aqueous H$_3$O⁺ attack on the Si-O bond of the Si(CH$_2$CH$_2$CF$_3$)(CH$_3$)$_2$-OSiH$_3$ cluster (silylated oxide or low-k film model) by acid hydrolysis, 1 M etchant, 3 more waters treated explicitly, associative channel
functional: r2SCAN-D4/SMD//B3LYP-D4
remark: this method missed its lab check; the change with temperature is unreliable; probably too high, as the hydronium must stay beside the bond
log10 of the per-bond transition state theory rate in s⁻¹ at 80 °C in 1 M etchant: -4.1
log10 of the per-bond transition state theory rate in s⁻¹ at 160 °C in 1 M etchant: -2.7

Ge-H bond cleavage of cluster GeH(SiH$_3$)$_2$-H (SiGe model) by acid hydrolysis, H$_3$O⁺(aq), microsolvated by 3 additional H2O, c(etchant) = 1 mol/L, direct path without an adduct
functional: r2SCAN-D4/SMD//B3LYP-D4
remark: this method missed its lab check; the change with temperature is unreliable; ωB97M-V's barriers for Ge and SiGe are far above those from measured etch rates
log10 of the per-bond transition state theory rate in s⁻¹ at 80 °C in 1 M etchant: -9.0
log10 of the per-bond transition state theory rate in s⁻¹ at 160 °C in 1 M etchant: -6.6

Si–N bond cleavage in the silicon nitride cluster model Si(NH$_2$)F$_2$-NHSiH$_3$ by F⁻ with NH$_4$⁺ in aqueous solution, 1 M pre-complexed etchant, +3 explicit H2O, associative route
functional: r2SCAN-D4/SMD//B3LYP-D4
remark: this method missed its lab check; the change with temperature is unreliable; probably overstates the barrier, as another protonated group would leave first; ωB97M-V's Si-N barriers are far below those from measured etch rates
log10 of the Eyring rate constant per bond (s⁻¹) at 80 °C and 1 M preassociated etchant: 7.7

the aqueous oxidation of the Ge-Si bond of Ge(OSiH3)(SiH3)2-SiH3 (a cluster model of SiGe under its native oxide) by H2O2, 3 further explicit waters, etchant at 1 mol/L, multistep oxidation
functional: ωB97M-V/SMD//B3LYP-D4
remark: this method missed its lab check; ωB97M-V's barriers for Ge and SiGe are far above those from measured etch rates
log10 of the per-bond transition state theory rate in s⁻¹ at 25 °C in 1 M etchant: -4.2
per-bond log_10(k$_{TST}$/L mol⁻¹ s⁻¹) at 25 °C in the dilute limit: -4.2

aqueous NH$_3$-assisted H$_2$O$_2$ oxidation of the Ge-H bond of GeH$_2$(GeH$_3$)-H, a cluster model for germanium, one-step oxidation by 1 molar preassociated etchant with 3 added explicit waters
functional: r2SCAN-D4/SMD//B3LYP-D4
remark: this method missed its lab check; the change with temperature is unreliable; B3LYP-D4 and ωB97M-V disagree, so the saddle may be misplaced; ωB97M-V's barriers for Ge and SiGe are far above those from measured etch rates
log10 of the Eyring rate constant per bond (s⁻¹) at 80 °C and 1 M preassociated etchant: -2.8

wet-etch step in which OH⁻, with N(CH$_3$)$_4$⁺ present, breaks the Si-Si bond of SiH-Si at a corner of a ten-atom silicon cluster terminated by H (cluster model of the (111) Si face), in aqueous solution, 1 M pre-complexed etchant, +3 explicit H2O, associative route
functional: LC-ωPBE-D3(BJ)/SMD//B3LYP-D4
remark: this method missed its lab check; the change with temperature is unreliable
log10 of the Eyring rate constant per bond (s⁻¹) at 80 °C and 1 M preassociated etchant: 1.8

the aqueous cleavage of the Zn-O bond of Zn(OH)(H2O)2-OZn(OH)(H2O)2 (a cluster model of an oxide of In, Ga, Zn or Sn, such as IGZO or ITO) by acetic acid, 3 further explicit waters, etchant at 1 mol/L, a path on which the metal first binds the new group
functional: ωB97M-V/C-PCM//B3LYP-D4
remark: this method missed its lab check; the metal has fewer neighbors than in many solids, so may react far more easily than its film; the metal may hold too few waters; ωB97M-V's barriers on metals are below measured ones; forms with a further bridge, which can be much lower, were left out
log10 of the per-bond transition state theory rate in s⁻¹ at 25 °C in 1 M etchant: 7.7

attack by H$_2$F$_3$⁻(aq) on the SiON model cluster Si(NH$_2$)(OH)$_2$-OSiH$_3$ with rupture of the Si–O bond, 1 M etchant, 3 more waters treated explicitly, associative channel
functional: PBE0-D3(BJ)/SMD//B3LYP-D4
remark: this method missed its lab check; the change with temperature is unreliable; probably overstates the barrier, as another protonated group would leave first
log10 of the per-bond transition state theory rate in s⁻¹ at 80 °C in 1 M etchant: 6.0

the aqueous cleavage of the Ge-O bond of Ge(GeH3)3-OGeH3 (a cluster model of germanium's native oxide) by HF2⁻, 3 further explicit waters, etchant at 1 mol/L, associative path
functional: ωB97M-V/C-PCM//B3LYP-D4
remark: this method missed its lab check; the change with temperature is unreliable
log10 of the per-bond transition state theory rate in s⁻¹ at 80 °C in 1 M etchant: -0.1

oxalic acid cleavage of the Ge-O bond in Ge(OH)$_3$-OGe(OH)$_3$, a cluster model of GeO$_2$, in aqueous solution, 1 M etchant, 3 more waters treated explicitly, associative channel
functional: LC-ωPBE-D3(BJ)/SMD//B3LYP-D4
remark: this method missed its lab check; the change with temperature is unreliable
log10 of the per-bond transition state theory rate in s⁻¹ at 80 °C in 1 M etchant: 2.0

Si-C bond breaking by F⁻ in the water-solvated Si(OH)$_3$-CH$_3$ cluster model of a low-dielectric-constant organosilicate, no added explicit waters, c(etchant) = 1 mol dm⁻³, via an associative pathway
functional: DLPNO-CCSD(T)/CBS//B3LYP-D4 plus ωB97M-V/SMD solvation
remark: this method missed its lab check; the change with temperature is unreliable; B3LYP-D4 and ωB97M-V disagree, so the saddle may be misplaced; with so few waters the barrier may be far off
log10 of the per-bond transition state theory rate in s⁻¹ at 80 °C in 1 M etchant: -3.5

aqueous cleavage of the Si-Si bond of SiH(OSiH3)(SiH3)-SiH3 (a cluster model of silicon's native oxide) by F⁻ with NH4⁺, 1 M pre-complexed etchant, +3 explicit H2O, associative route
functional: LC-ωPBE-D3(BJ)/SMD//B3LYP-D4
remark: this method missed its lab check; the change with temperature is unreliable
log10 of the Eyring rate constant per bond (s⁻¹) at 80 °C and 1 M preassociated etchant: -2.0

the aqueous oxidation of the Si-Sb bond of Si(OH)3-SbH2 (a cluster model of antimony-doped silicon) by peracetic acid, 3 further explicit waters, etchant at 1 mol/L, one-step oxidation
functional: PBE0-D3(BJ)/SMD//B3LYP-D4
remark: this method missed its lab check; the change with temperature is unreliable
log10 of the per-bond transition state theory rate in s⁻¹ at 80 °C in 1 M etchant: 0.7

Si–N bond-breaking reaction between H$_3$PO$_4$ and SiF$_3$-NHSi(NH$_2$)$_3$ (silicon nitride in the cluster approximation) under aqueous conditions, 1 M etchant, 3 more waters treated explicitly, associative channel
functional: PBE0-D3(BJ)/SMD//B3LYP-D4
remark: this method missed its lab check; the change with temperature is unreliable; ωB97M-V's Si-N barriers are far below those from measured etch rates
log10 of the per-bond transition state theory rate in s⁻¹ at 80 °C in 1 M etchant: 7.7
log10 of the per-bond transition state theory rate in s⁻¹ at 160 °C in 1 M etchant: 8.6

Si–C bond cleavage by HF in the low-k organosilicate cluster model Si(OH)$_3$-CH$_3$ in aqueous solution, 1 M etchant, 4 more waters treated explicitly, associative channel
functional: DLPNO-CCSD(T)/CBS//B3LYP-D4 plus ωB97M-V/SMD solvation
remark: this method missed its lab check; the change with temperature is unreliable
log10 of the per-bond transition state theory rate in s⁻¹ at 80 °C in 1 M etchant: -14.9

aqueous cleavage of the Si-O bond of Si(OH)2-O in the ring Si(OH)2O(SiH2O) (a cluster model of strained SiO2) by HF2⁻ with NH4⁺, 1 M pre-complexed etchant, +3 explicit H2O, associative route
functional: ωB97M-V/C-PCM//B3LYP-D4
remark: this method missed its lab check; the change with temperature is unreliable
log10 of the Eyring rate constant per bond (s⁻¹) at 80 °C and 1 M preassociated etchant: 7.4

the aqueous cleavage of the Si-Br bond of Si(SiH3)3-Br (a cluster model of silicon after a halogen's etch) by water (helped by F⁻), 3 further explicit waters, etchant at 1 mol/L, associative path
functional: LC-ωPBE-D3(BJ)/SMD//B3LYP-D4
remark: this method missed its lab check; the change with temperature is unreliable; rough, as its top isn't a saddle
log10 of the per-bond transition state theory rate in s⁻¹ at 80 °C in 1 M etchant: 7.7

the aqueous oxidation of the Si-Ge bond of Si(OH)-Ge at a corner of a ten-atom cage cut from silicon and capped with H, as on a (111) face, with Si elsewhere (a cluster model of SiGe) by peracetic acid, 3 further explicit waters, etchant at 1 mol/L, multistep oxidation
functional: LC-ωPBE-D3(BJ)/SMD//B3LYP-D4
remark: this method missed its lab check; the change with temperature is unreliable; ωB97M-V's barriers for Ge and SiGe are far above those from measured etch rates
log10 of the per-bond transition state theory rate in s⁻¹ at 80 °C in 1 M etchant: -4.9

the aqueous cleavage of the Al-Sb bond of AlCl2(H2O)-SbH2 (a cluster model of AlSb) by HCl, 3 further explicit waters, etchant at 1 mol/L, its parts already together, direct path with no adduct
functional: r2SCAN-D4/SMD//B3LYP-D4
remark: this method missed its lab check; the change with temperature is unreliable; the metal has fewer neighbors than in many solids, so may react far more easily than its film; the metal may hold too few waters; ωB97M-V's barriers on metals are below measured ones
log10 of the Eyring rate constant per bond (s⁻¹) at 80 °C and 1 M preassociated etchant: 3.4

H$_3$PO$_4$-assisted attack of water on SiF$_3$-OHf(OH)$_3$ (a cluster representing hafnium silicate) that breaks the Si–O bond in aqueous solution, 1 M etchant, 3 more waters treated explicitly, associative channel
functional: PBE0-D3(BJ)/SMD//B3LYP-D4
remark: this method missed its lab check; the change with temperature is unreliable; the metal has fewer neighbors than in many solids, so may react far more easily than its film; the metal may hold too few waters; forms with a further bridge, which can be much lower, were left out
log10 of the per-bond transition state theory rate in s⁻¹ at 80 °C in 1 M etchant: 4.4
log10 of the per-bond transition state theory rate in s⁻¹ at 160 °C in 1 M etchant: 5.8

Si-O bond breaking in Si(CH$_2$Cl)(CH$_3$)$_2$-OSiH$_3$ by water attack aided by H$_3$PO$_4$ in water, as a cluster model of a silylated oxide or low-k film, microsolvated by 3 additional H2O, c(etchant) = 1 mol/L, direct path without an adduct
functional: ωB97M-V/C-PCM//B3LYP-D4
remark: this method missed its lab check; the change with temperature is unreliable
log10 of the per-bond transition state theory rate in s⁻¹ at 80 °C in 1 M etchant: -6.3
log10 of the per-bond transition state theory rate in s⁻¹ at 160 °C in 1 M etchant: -4.5

silicon nitride Si-N scission by OH⁻ with N(CH$_3$)$_4$⁺ (aqueous, cluster model SiH(OH)$_2$-NHSiH$_3$), 1 M pre-complexed etchant, +3 explicit H2O, associative route
functional: r2SCAN-D4/SMD//B3LYP-D4
remark: this method missed its lab check; the change with temperature is unreliable; ωB97M-V's Si-N barriers are far below those from measured etch rates
log10 of the Eyring rate constant per bond (s⁻¹) at 80 °C and 1 M preassociated etchant: 4.4

water-induced Si–Ge bond scission in aqueous Si(GeH$_3$)(OH)$_2$-GeH$_3$ (a molecular model of SiGe), extra explicit H2O: 6, medium: pure water, mechanism: associative
functional: ωB97M-V/C-PCM//B3LYP-D4
remark: this method missed its lab check; the change with temperature is unreliable; ωB97M-V's barriers for Ge and SiGe are far above those from measured etch rates
log10 k (Eyring, per bond, k in s⁻¹, 80 °C, pure water): -0.5
log10 k (Eyring, per bond, k in s⁻¹, 160 °C, pure water): -0.1

aqueous Al-N scission with F⁻ as the etching species (Al(NH$_2$)$_2$(NH$_3$)-NHAl(NH$_2$)$_2$(NH$_3$) cluster for AlN), explicit solvation by 3 further H2O, 1 mol dm⁻³ etchant, mechanism in which the metal first coordinates the new ligand
functional: r2SCAN-D4/SMD//B3LYP-D4
remark: this method missed its lab check; the change with temperature is unreliable; the metal has fewer neighbors than in many solids, so may react far more easily than its film; the metal may hold too few waters; ωB97M-V's barriers on metals are below measured ones; forms with a further bridge, which can be much lower, were left out
log10 of the per-bond transition state theory rate in s⁻¹ at 80 °C in 1 M etchant: 3.5